Relaxed structures from a DFT study of these cases:
- Rh in place of one Si atom in the top plane of the Si/Ti-terminated C54-TiSi2(131) surface; axes a < b < c
- Rh in place of one Si atom 0.5 Å below the Si/Ti-terminated C54-TiSi2(131) surface; axes a < b < c
- Rh in place of one Si atom 2.8 Å below the Si/Ti-terminated C54-TiSi2(131) surface; axes a < b < c
- Rh in place of one Si atom 4.6 Å below the Si/Ti-terminated C54-TiSi2(131) surface; axes a < b < c

They can include metastable forms, forms that only their symmetry keeps from distorting, and reference structures, such as a clean host or a free molecule. Many lattices were held, and may come from another functional. Learned potentials proposed many of the starting structures, and made any amorphous part.

A slab (1 Rh, 39 Si and 20 Ti atoms), relaxed in rev-vdW-DF2 with the first 18 atoms held:
60
Lattice="8.3057 0 0 -4.139 8.8658 0 0 0 23.3" pbc="T T F"
Si -1.577 3.965 5.5
Si 1.216 3.954 5.54
Ti 3.972 3.96 5.52
Ti -2.25 8.393 5.52
Si 0.507 8.398 5.5
Si 3.299 8.387 5.54
Si 0.493 1.588 6.075
Si 3.285 1.577 6.115
Ti 6.042 1.582 6.095
Ti -0.18 6.015 6.095
Si 2.576 6.021 6.075
Si 5.368 6.01 6.115
Ti -0.194 3.316 7.821
Si 2.562 3.321 7.801
Si 5.355 3.31 7.841
Si -0.868 7.743 7.841
Ti 1.889 7.749 7.821
Si 4.646 7.754 7.801
Si 4.607 0.958 8.323
Si -1.616 5.391 8.318
Ti 1.864 0.94 8.361
Si 7.42 0.933 8.385
Si 1.2 5.365 8.38
Ti 3.945 5.375 8.366
Si 1.193 2.657 10.133
Ti 3.955 2.67 10.115
Si 6.71 2.661 10.095
Ti -2.272 7.11 10.098
Si 0.487 7.102 10.093
Si 3.266 7.097 10.133
Si 0.465 0.302 10.66
Si 3.266 0.293 10.697
Ti 6.013 0.292 10.687
Ti -0.21 4.719 10.666
Si 2.546 4.742 10.673
Si 5.334 4.737 10.675
Ti -0.208 2.023 12.428
Si 5.329 2.006 12.441
Si 2.523 2.055 12.383
Si -0.898 6.418 12.401
Si 4.611 6.482 12.38
Ti 1.861 6.48 12.455
Si -1.633 4.062 12.933
Ti 3.928 4.109 12.97
Ti -2.282 8.515 12.983
Si 0.412 8.486 13.044
Si 1.186 4.082 13.051
Si 3.311 8.509 13.106
Ti -2.31 5.806 14.614
Ti 3.918 1.491 14.68
Si 6.587 1.495 14.662
Si 3.304 5.876 14.719
Si 0.28 6.022 14.686
Si 1.193 1.419 14.761
Ti -0.275 3.509 15.216
Si 2.479 3.589 15.226
Ti 1.84 7.946 15.243
Si 5.233 3.551 15.306
Rh -1.156 8.093 15.262
Si 4.601 7.912 15.403

A slab (1 Rh, 39 Si and 20 Ti atoms), relaxed in rev-vdW-DF2 with the first 18 atoms held:
60
Lattice="8.3057 0 0 -4.139 8.8658 0 0 0 23.3" pbc="T T F"
Si -1.577 3.965 5.5
Si 1.216 3.954 5.54
Ti 3.972 3.96 5.52
Ti -2.25 8.393 5.52
Si 0.507 8.398 5.5
Si 3.299 8.387 5.54
Si 0.493 1.588 6.075
Si 3.285 1.577 6.115
Ti 6.042 1.582 6.095
Ti -0.18 6.015 6.095
Si 2.576 6.021 6.075
Si 5.368 6.01 6.115
Ti -0.194 3.316 7.821
Si 2.562 3.321 7.801
Si 5.355 3.31 7.841
Si -0.868 7.743 7.841
Ti 1.889 7.749 7.821
Si 4.646 7.754 7.801
Si 4.61 0.956 8.323
Si -1.613 5.393 8.326
Ti 1.863 0.942 8.363
Si 7.422 0.932 8.385
Si 1.2 5.364 8.381
Ti 3.95 5.374 8.361
Si 1.196 2.663 10.135
Ti 3.952 2.671 10.112
Si 6.719 2.662 10.108
Ti -2.278 7.11 10.116
Si 0.48 7.102 10.088
Si 3.264 7.096 10.124
Si 0.453 0.312 10.665
Si 3.262 0.298 10.678
Ti 6.008 0.289 10.674
Ti -0.207 4.726 10.673
Si 2.557 4.736 10.663
Si 5.34 4.73 10.68
Si 5.365 2 12.443
Si 2.551 2.055 12.42
Si -0.905 6.442 12.434
Ti 1.856 6.47 12.419
Si 4.621 6.468 12.396
Ti -0.171 2.008 12.479
Si -1.624 4.041 12.931
Si 0.426 8.512 12.938
Si 1.196 4.097 12.997
Ti 3.956 4.093 13.006
Si 3.251 8.491 13.007
Ti -2.3 8.557 12.952
Si 0.319 5.89 14.591
Ti 3.926 1.355 14.664
Ti -2.295 5.743 14.657
Si 6.752 1.327 14.769
Si 3.204 5.775 14.75
Si 2.428 3.356 15.114
Si 4.599 7.849 15.147
Rh 1.128 1.259 15.17
Ti -0.237 3.452 15.176
Ti 1.765 7.85 15.217
Si 5.352 3.399 15.263
Si -1.194 8.025 15.356

A slab (1 Rh, 39 Si and 20 Ti atoms), relaxed in rev-vdW-DF2 with the first 18 atoms held:
60
Lattice="8.3057 0 0 -4.139 8.8658 0 0 0 23.3" pbc="T T F"
Si -1.577 3.965 5.5
Si 1.216 3.954 5.54
Ti 3.972 3.96 5.52
Ti -2.25 8.393 5.52
Si 0.507 8.398 5.5
Si 3.299 8.387 5.54
Si 0.493 1.588 6.075
Si 3.285 1.577 6.115
Ti 6.042 1.582 6.095
Ti -0.18 6.015 6.095
Si 2.576 6.021 6.075
Si 5.368 6.01 6.115
Ti -0.194 3.316 7.821
Si 2.562 3.321 7.801
Si 5.355 3.31 7.841
Si -0.868 7.743 7.841
Ti 1.889 7.749 7.821
Si 4.646 7.754 7.801
Si 4.606 0.959 8.319
Si -1.615 5.388 8.319
Ti 1.867 0.942 8.368
Si 7.424 0.936 8.378
Si 1.199 5.362 8.382
Ti 3.949 5.373 8.365
Si 1.198 2.671 10.132
Ti 3.962 2.67 10.123
Si 6.716 2.677 10.077
Ti -2.274 7.108 10.105
Si 0.487 7.094 10.076
Si 3.273 7.093 10.125
Si 0.467 0.3 10.672
Si 3.266 0.277 10.709
Ti 6.013 0.299 10.679
Ti -0.192 4.722 10.72
Si 2.557 4.733 10.673
Si 5.361 4.725 10.695
Si 2.56 2.064 12.333
Si 5.368 2 12.44
Ti -0.201 2.064 12.396
Ti 1.836 6.44 12.428
Si 4.626 6.479 12.367
Si -0.896 6.475 12.453
Si -1.649 4.065 12.933
Si 0.454 8.53 12.927
Si 3.229 8.476 12.898
Ti 3.952 4.077 13.025
Ti -2.345 8.576 13.033
Si 1.17 4.111 13.141
Si 1.588 2 14.619
Ti -2.309 5.816 14.633
Si 3.309 6.006 14.592
Ti 4.026 1.349 14.696
Rh 7.852 0.83 14.847
Si 0.431 5.832 14.879
Ti -0.531 3.446 15.229
Si -0.966 7.906 15.179
Ti 1.778 8.01 15.203
Si 5.151 3.599 15.348
Si -3.548 7.753 15.54
Si 6.096 1.652 16.232

A slab (1 Rh, 39 Si and 20 Ti atoms), relaxed in rev-vdW-DF2 with the first 18 atoms held:
60
Lattice="8.3057 0 0 -4.139 8.8658 0 0 0 23.3" pbc="T T F"
Si -1.577 3.965 5.5
Si 1.216 3.954 5.54
Ti 3.972 3.96 5.52
Ti -2.25 8.393 5.52
Si 0.507 8.398 5.5
Si 3.299 8.387 5.54
Si 0.493 1.588 6.075
Si 3.285 1.577 6.115
Ti 6.042 1.582 6.095
Ti -0.18 6.015 6.095
Si 2.576 6.021 6.075
Si 5.368 6.01 6.115
Ti -0.194 3.316 7.821
Si 2.562 3.321 7.801
Si 5.355 3.31 7.841
Si -0.868 7.743 7.841
Ti 1.889 7.749 7.821
Si 4.646 7.754 7.801
Si 4.609 0.958 8.336
Si -1.618 5.383 8.321
Ti 1.868 0.941 8.352
Si 7.413 0.941 8.396
Si 1.206 5.367 8.379
Ti 3.949 5.374 8.357
Si 1.218 2.672 10.113
Ti -2.279 7.098 10.099
Si 0.478 7.12 10.078
Si 3.251 7.103 10.122
Ti 3.985 2.656 10.158
Si 6.702 2.675 10.151
Si 0.462 0.286 10.633
Si 3.262 0.288 10.709
Ti 6.008 0.311 10.723
Ti -0.208 4.739 10.671
Si 2.569 4.734 10.675
Si 5.34 4.731 10.712
Ti -0.089 2.035 12.35
Si 4.549 6.481 12.35
Si 2.637 2.01 12.433
Si -0.934 6.454 12.438
Ti 1.799 6.473 12.391
Si -1.684 4.035 12.84
Si 0.36 8.618 12.942
Si 1.182 4.101 13.012
Ti 3.939 4.088 13.044
Ti -2.373 8.54 12.963
Si 3.18 8.56 13.03
Rh 5.908 1.744 13.429
Ti -2.4 5.795 14.612
Si 0.267 5.865 14.644
Si 1.042 1.386 14.723
Si 3.125 5.872 14.659
Ti 3.737 1.337 14.858
Ti -0.416 3.431 15.085
Ti 1.671 7.96 15.134
Si 2.383 3.51 15.191
Si 4.46 7.916 15.189
Si 5.243 3.393 15.283
Si -1.095 7.863 15.271
Si 6.586 1.391 15.783

A slab (1 Rh, 39 Si and 20 Ti atoms), relaxed in rev-vdW-DF2 with the first 18 atoms held:
60
Lattice="8.3057 0 0 -4.139 8.8658 0 0 0 23.3" pbc="T T F"
Si -1.577 3.965 5.5
Si 1.216 3.954 5.54
Ti 3.972 3.96 5.52
Ti -2.25 8.393 5.52
Si 0.507 8.398 5.5
Si 3.299 8.387 5.54
Si 0.493 1.588 6.075
Si 3.285 1.577 6.115
Ti 6.042 1.582 6.095
Ti -0.18 6.015 6.095
Si 2.576 6.021 6.075
Si 5.368 6.01 6.115
Ti -0.194 3.316 7.821
Si 2.562 3.321 7.801
Si 5.355 3.31 7.841
Si -0.868 7.743 7.841
Ti 1.889 7.749 7.821
Si 4.646 7.754 7.801
Si 4.612 0.957 8.33
Si -1.618 5.384 8.317
Ti 1.861 0.944 8.352
Si 7.418 0.941 8.404
Si 1.199 5.362 8.372
Ti 3.945 5.373 8.355
Si 1.191 2.664 10.133
Ti 3.954 2.675 10.105
Ti -2.266 7.107 10.098
Si 0.492 7.085 10.087
Si 3.281 7.082 10.126
Si 6.66 2.674 10.174
Si 0.468 0.311 10.651
Si 3.263 0.284 10.681
Ti 6.022 0.272 10.698
Ti -0.21 4.719 10.682
Si 2.558 4.73 10.675
Si 5.337 4.736 10.684
Ti -0.189 2.03 12.425
Si 2.654 2.038 12.356
Ti 1.887 6.448 12.441
Si -0.861 6.461 12.447
Si 4.656 6.504 12.374
Rh 5.345 2.105 12.564
Ti -2.278 8.542 12.946
Si 0.477 8.527 12.912
Si -1.597 4.128 12.952
Ti 3.901 4.204 13.041
Si 3.298 8.486 13.032
Si 1.227 4.053 13.067
Ti 3.953 1.409 14.638
Si 6.629 1.415 14.623
Ti -2.283 5.877 14.647
Si 1.238 1.412 14.673
Si 0.37 5.884 14.678
Si 3.285 5.93 14.751
Si 5.41 3.483 15.118
Ti -0.216 3.45 15.23
Ti 1.808 7.911 15.237
Si -0.948 7.96 15.241
Si 2.46 3.518 15.261
Si -3.659 7.975 15.273

A slab (1 Rh, 39 Si and 20 Ti atoms), relaxed in rev-vdW-DF2 with the first 18 atoms held:
60
Lattice="8.3057 0 0 -4.139 8.8658 0 0 0 23.3" pbc="T T F"
Si -1.577 3.965 5.5
Si 1.216 3.954 5.54
Ti 3.972 3.96 5.52
Ti -2.25 8.393 5.52
Si 0.507 8.398 5.5
Si 3.299 8.387 5.54
Si 0.493 1.588 6.075
Si 3.285 1.577 6.115
Ti 6.042 1.582 6.095
Ti -0.18 6.015 6.095
Si 2.576 6.021 6.075
Si 5.368 6.01 6.115
Ti -0.194 3.316 7.821
Si 2.562 3.321 7.801
Si 5.355 3.31 7.841
Si -0.868 7.743 7.841
Ti 1.889 7.749 7.821
Si 4.646 7.754 7.801
Si 4.615 0.951 8.32
Ti 1.869 0.944 8.392
Si 7.415 0.933 8.408
Si -1.658 5.358 8.385
Si 1.183 5.373 8.39
Ti 3.942 5.376 8.356
Si 1.188 2.702 10.14
Ti 3.955 2.671 10.099
Si 6.669 2.688 10.115
Si 0.473 7.126 10.088
Si 3.266 7.118 10.131
Ti -2.273 7.193 10.109
Si 3.271 0.328 10.727
Ti 6.005 0.298 10.706
Si 0.448 0.358 10.701
Ti -0.226 4.746 10.692
Si 2.641 4.786 10.691
Rh 5.37 4.814 10.73
Si 2.538 2.094 12.401
Ti 1.862 6.507 12.445
Si 4.643 6.53 12.408
Si 5.349 2.033 12.466
Ti -0.208 2.072 12.481
Si -0.913 6.49 12.464
Si -1.691 4.125 12.89
Si 1.19 4.115 13.05
Ti 3.931 4.143 12.991
Ti -2.293 8.602 12.999
Si 0.44 8.55 12.972
Si 3.288 8.537 13.082
Ti 3.928 1.426 14.687
Si 6.569 1.464 14.693
Ti -2.282 5.853 14.67
Si 0.357 5.91 14.683
Si 3.3 5.889 14.731
Si 1.209 1.446 14.763
Ti -0.284 3.491 15.225
Si 2.531 3.533 15.236
Ti 1.811 7.912 15.244
Si 5.251 3.541 15.293
Si -3.681 7.967 15.272
Si -0.978 7.973 15.299
